DFT results

Formula & Space group & Case & Functional & Remark & Result \\
\hline
Ta & Im$\bar{3}$m, #229 & Cl_i at the ⟨100⟩ edge dislocation, Burgers vector ⟨100⟩, line along ⟨011⟩, glide plane (011), one defect per 9.3 Å of line & DFT-PBEsol & - & shortest interatomic distance to Cl in the bulk crystal 2.22 angstrom; Löwdin atomic charge on Cl (bulk) 0.55 e \\
amorphous oxide of In and Ga in the atomic ratio 1:5 & - & Ga atom (bonded to 4 O; 3.39 Å from the defect) at an O vacancy (charge 0; the missing O was bonded to 2 In and 2 Ga; nearest metals Ga at 1.0 Å, Ga at 2.2 Å, In at 2.2 Å, In at 2.8 Å and Ga at 3.2 Å) & LAK on r2SCAN geometries & such values missed their lab check; a learned potential made the glass & C_Q(⁷¹Ga) -8.5 MHz \\
Ir(acac)(CO)$_{2}$(a) → Ir(CH$_{3}$C(O)CC(CH$_{3}$)O)(CO)$_{2}$(a) + H(a) over Ir(111) with 23.0 nm⁻² of preadsorbed B & - & 1.61 nm² cell, acac: acetylacetonate & harmonic transition-state theory on optB88-vdW//rev-vdW-DF2 & the same calculation in rev-vdW-DF2 missed its lab check on clean surfaces' barriers; the layer has a lower arrangement that the search missed; the search may have missed a lower arrangement of the layer; may be too fast, as any rise to the separated fragments isn't counted & log10 k$_{fwd}$ (s⁻¹) at 200 °C -10.5; log10 k$_{fwd}$ (s⁻¹) at 300 °C -6.2; log10 k$_{fwd}$ (s⁻¹) at 400 °C -3.1; log₁₀ of the surface reaction probability per collision from the gas phase at 300 °C -4.4 \\
amorphous mixed oxide of indium, gallium and zinc in the atomic proportions 1:4:1 & - & O atom (bonded to 3 Ga; 2.78 Å from the defect) at an O vacancy (charge 0; the missing O was bonded to 2 Ga and 1 Zn; nearest metals Zn at 1.3 Å, Ga at 1.5 Å, Ga at 2.9 Å, Ga at 3.2 Å and Ga at 3.3 Å) & DFT-r2SCAN & such values missed their lab check; a learned potential made the glass & C_Q(¹⁷O) 6.05 MHz; asymmetry η$_{Q}$ of the quadrupole coupling tensor 0.41 \\
h-BN & P63/mmc & C on B's site next to C on B's site, at the measured lattice, charge +1, spin 1/2, about C2v symmetry, nucleus: B with 3 N at 1.43 to 1.46 Å, 2.46 Å from the atom with the most spin & r2SCAN on HSE06 geometries & in a test radical the isotropic part was over 25% off the all-electron value & isotropic ¹¹B hyperfine coupling constant -3.76 MHz; ¹¹B anisotropic hyperfine constant b (A∥ = a + 2b) -0.67 MHz \\
ZrO$_{2}$:Zn (Pca2₁, 3.12% cation-site substitution, 1.56% of O sites vacant for charge balance) & - & (001) film at 0% biaxial strain, one quasi-random Zr31ZnO63 cell, uniform polarization reversal with oxygen crossing the cation planes, through Pbcm & DFT (LDA) & the same calculation in r2SCAN+rVV10 missed its lab check; real films switch at far lower fields & intrinsic coercive field from the maximum slope of the switching path, forward 14.4 MV/cm; intrinsic coercive field from the maximum slope of the switching path, backward 14.4 MV/cm \\
reaction Rh(EtCp)(cod)* → Rh(EtCp)* + cod* on Rh(211) & - & cod: 1,5-cyclooctadiene & harmonic transition-state theory on RPBE//rev-vdW-DF2 & an adsorbate's ring lies on the surface, and has nearly left its metal; the barrier may be far too high, as the path may not begin at the reactant's lowest pose; DFT didn't follow the whole path & log10 of the site-normalized backward rate constant in s⁻¹ at unit coverages, 300 °C -10.8 \\
AbA–BcB–CaC–BcB–CaC–BcB-stacked 6-layer WS$_{2}$ slab & - & sites lettered from the bottom, anions in capitals & DFT (LDA) & not checked against measurements; the LDA lacks long-range dispersion & per-interface interlayer cohesive energy 12.10 meV Å⁻² \\
unsupported (111) nanosheet comprising 6 cationic layers of m-Hf$_{0.5}$Zr$_{0.5}$O$_{2}$ (P21/c) & - & Hf and Zr in alternate planes, bare, doped with 2 La for Hf and 1 O vacancy per 49 Å² cell, dopants in the middle layers & r2SCAN+rVV10 & not checked against measurements & La dopant formation energy with hexagonal La$_{2}$O$_{3}$ as source and monoclinic HfO$_{2}$ as sink 0.834 eV per La; abs. change in face-to-face E$_{vac}$ offset (doped vs. undoped) 0.52 eV \\
a single W adatom on Mo(110) with Mn in a quarter of its top layer & - & - & transition-state theory on r2SCAN+rVV10 with PBEsol's prefactor & not checked against measurements; the added element's arrangement is assumed; the prefactor is assumed, and may be tenfold off & exchange rate per path with a surface atom at 25 °C 7.1e-25 s⁻¹; exchange rate per path with a surface atom at 100 °C 1.5e-17 s⁻¹; exchange rate per path with a surface atom at 250 °C 3.4e-09 s⁻¹; exchange rate per path with a surface atom at 400 °C 0.00015 s⁻¹ \\
O vacancy near the interface of Hf$_{0.5}$Zr$_{0.5}$O$_{2}$/SiO$_{2}$ on Si(001) & - & 0.1 Å into the amorphous SiO2 from interface 2, the first interface of SiO2 with Hf0.5Zr0.5O2, at a site bonded to 1 Hf + 1 Si + 1 Zr & TASK & one site in one model; one charge is only metastable; the same calculation in HSE06 missed its lab check & +1/0 trap level above the silicon valence band edge 1.06 eV \\
amorphous oxide of In and Ga in the atomic ratio 1:2 & - & O atom (bonded to 1 In and 2 Ga; 2.58 Å from the defect) at interstitial H (charge -1; as H on metal; nearest metals In at 1.8 Å, In at 1.9 Å, Ga at 2.6 Å, Ga at 3.0 Å and Ga at 3.1 Å) & DFT-r2SCAN & such values missed their lab check; a learned potential made the glass; usually not the lowest form at this charge; includes a lasting rearrangement of the glass & C_Q(¹⁷O) 5.04 MHz; asymmetry η$_{Q}$ of the quadrupole coupling tensor 0.34 \\
the gas-phase dissociative electron attachment e⁻ + Hf(OMe)4(OMe2) → Hf(OMe)4⁻ + Me2O & - & - & B2GP-PLYP-D3(BJ)//ωB97X-D3(BJ) & not checked against measurements & 0 K thermochemical threshold energy 1.34 eV \\
the gas-phase ligand exchange Mo(CH2CHCH2)Cp(CO)2 + AlH(CH3)2 → MoHCp(CO)2 + Al(CH2CHCH2)(CH3)2 & - & - & PW6B95-D3(BJ)//ωB97X-D3(BJ) & not checked against measurements & ΔH$_{rxn}$ at 298 K 128.2 kJ mol⁻¹ \\
(40$\bar{4}$3) twin interface in TaN (WC type) & - & - & RPBE & not checked against measurements; a lower structure may exist; the cut leaves faces that lie above the crystal's plain ones & work of separation, W$_{sep}$ 3.34 J m⁻² \\
clean Ti(0001) surface & - & C atom (in C2H5S; bonded to 3 H and C) of reacted EtSH (split into C2H5S (on Ti) and H (on Ti)), coverage 0.84 per nm² & RPBE ΔSCF on r2SCAN+rVV10 geometries & its lab check passed, but had no case like this; other products may be lower & C 1s core-level binding energy relative to E$_{F}$ (calibrated against one experimental peak) 285.31 eV \\
amorphous Ga$_{2}$O$_{3}$ & - & Ga atom (bonded to 4 O; 3.23 Å from the defect) at an O vacancy with one H 3.0 Å away (charge -1; as H on metal; the missing O was bonded to 3 Ga; the metals nearest to the vacant site are Ga at 1.5 Å, Ga at 1.8 Å, Ga at 2.3 Å, Ga at 3.2 Å and Ga at 3.5 Å) & DFT-r2SCAN & such values missed their lab check; a learned potential made the glass; metals trap two of the electrons & C_Q(⁷¹Ga) -18.5 MHz; asymmetry η$_{Q}$ of the quadrupole coupling tensor 0.17 \\
β-Si$_{3}$N$_{4}$(0001) terminated with 6.0 NH$_{2}$ and 6.0 NH groups per nm² & - & reaction N-H* + ScCp3 → N-Sc(C5H5)2* + CpH (first ligand exchange), 1.50 nm² cell & HSE06-D3(BJ)//r2SCAN+rVV10 with a ωB97M-V cluster correction & not checked against measurements; a ligand has slipped in that state & energy change on reactant adsorption (adsorbed minus separated) -1.08 eV \\
hydroxylated ($\bar{1}$11) surface of monoclinic ZrO$_{2}$ with 4.5 bridging OH groups per nm² & - & surface Zr atom (bonded to 6 O, and to C of the adsorbate; 1.6 Å below the adsorbate-free surface's top heavy atom) beside intact adsorbed CO, coverage 0.75 per nm² & PBEsol ΔSCF on r2SCAN+rVV10 geometries & its lab check passed, but had no case like this; its calibration, in a metal, may not carry over; less sure for a transition metal in a compound & E$_{B}$(Zr 3d5/2) (adsorbate-free surface E$_{vac}$ = 0, calibrated to one experimental line) 185.58 eV \\
Sr/Mo co-substituted Pca2₁ HfO$_{2}$ (Sr on 3.12% of cation sites, Mo on 3.12% of cation sites) & - & stress-free, one quasi-random Hf30SrMoO64 cell & r2SCAN+rVV10 & - & mass per unit volume 10.195 g/cm³; effective polar-mode frequency 298 cm-1 \\
HfZrO$_{4}$ & Pc, #7 & Y–H defect pair (Y$_{Zr}$–H$_{i}$), polar orthorhombic phase, Hf and Zr in alternate (001) planes, charge -1, spin 1/2, about C1 symmetry, nucleus: Zr with 7 O at 2.05 to 2.25 Å, 3.53 Å from the atom with the most spin & PBEsol on HSE06 geometries & not checked against measurements; this charge is never the stable one & quadrupole interaction constant eQV_zz/h for zirconium-91 -22.8 MHz \\
the product complex of the gas-phase ligand exchange SnCl2 + Ga(CH3)3 → Sn(CH3)Cl + Ga(CH3)2Cl & - & singlet & ωB97X-D3(BJ) & - & Sn-Cl bond length (bond that breaks during the reaction) 2.59 angstrom; MBO of the Sn–Cl bond that breaks in the reaction 0.53; Ga-C bond length (bond that breaks during the reaction) 4.12 angstrom; MBO of the Ga–C bond that breaks in the reaction 0.00; d(Sn–C) for the bond formed by the reaction 2.16 angstrom; bond order (Mayer) of the Sn–C bond formed on going from reactants to products 1.06 \\
6-cation-layer rutile (P42/mnm) TiO$_{2}$(110) slab in vacuum & - & 2×1 cell, bare, doped with 1 Al for Ti and 1 interstitial H per 38 Å² cell, dopants in the outermost cation layer & one-shot HSE06 on r2SCAN+rVV10 orbitals and geometries & the same calculation in r2SCAN+rVV10 missed its lab check & E(Al in the given layer) − E(Al at the film center) -0.217 eV per Al \\
hydroxylated α-Al$_{2}$O$_{3}$(0001) surface bearing 15.3 bridging OH per nm² & - & reaction O-H* + O-Sn(OH)3* → (O)2Sn(OH)2* + H2O (condensation; following O-H* + SnCl4 → O-SnCl3* + HCl and then O-SnCl3* + H2O → O-SnCl2(OH)* + HCl and then O-SnCl2(OH)* + H2O → O-SnCl(OH)2* + HCl and then O-SnCl(OH)2* + H2O → O-Sn(OH)3* + HCl; the grafted Sn is bonded to one O and two OH of the surface), 1.37 nm² cell & rev-vdW-DF2//r2SCAN+rVV10 & not checked against measurements; a higher saddle may lie on the way & activation energy 0.54 eV; reverse barrier height measured from the adsorbed product state 0.17 eV; effective barrier with desorption included (largest climb from any state to a later one along the reaction path) 1.37 eV \\